gaseous PbOF2⁻, doublet, anion of: difluorooxolead / ωB97X-D3(BJ) / distance between Pb and O 2.177 Å / distance between the central Pb atom and a coordinating F atom 2.118 Å / angle subtended at Pb by two F atoms 95 ° / narrowest F–Pb–O angle 97 ° / largest ∠F–Pb–O 98 °
gaseous PbOF⁺, singlet, cation of: fluorooxolead / ωB97X-D3(BJ) (remark: a ground state's spin is unsure) / distance between Pb and O 2.103 Å / distance between Pb and F 2.361 Å / F–Pb–O angle 38 °